- gaseous CFCl3, name: trichlorofluoromethane: ωB97M-V//ωB97X-D3(BJ) Cl 3p contribution to the orbital occupied by the extra electron in the strongly stretched anion 49 %, C 2p contribution to the orbital occupied by the extra electron in the strongly stretched anion 25 %, C 2s contribution to the orbital occupied by the extra electron in the strongly stretched anion 15 %, F 2p contribution to the orbital occupied by the extra electron in the strongly stretched anion 4 %, share of the extra electron's orbital in the much stretched anion that lies outside the free atoms' occupied shells 5 %, root-mean-square radius of the extra electron's orbital in the much stretched anion 1.9 Å